Formula	Symmetry	Theory	Result
Ca2Au2InGa3	Cm, No. 8	r2SCAN	Au 5d electron count per atom (filled states) 9.6; normalized first moment of the occupied Au 5d projected density of states about E_F -5.17 eV; In 5s electron count per atom (filled states) 1.3; normalized first moment of the occupied In 5s projected density of states about E_F -5.78 eV; In 5p electron count per atom (filled states) 2.4; normalized first moment of the occupied In 5p projected density of states about E_F -2.97 eV
Na2MoO2F4	P21/c	r2SCAN	elastic constant C44 7.5 GPa; elastic constant C55 7.2 GPa; elastic constant C66 29.1 GPa; elastic constant C15 0.9 GPa; elastic constant C25 0.1 GPa; elastic constant C35 5.5 GPa